Calculations on LuHfZr$_2$ [Cmmm, No. 65] with PBEsol yield a ρ$_{calc}$ of 9.698 g/cm³, a mean distance to the closest neighbouring atom of 3.177 angstrom, a unit cell dimension a of 6.393 angstrom, a cell length b of 9.035 angstrom, a c-axis length of 3.177 angstrom and a mean distance d$_{avg}$ of the 12 nearest atoms from the Lu site of 3.189 angstrom.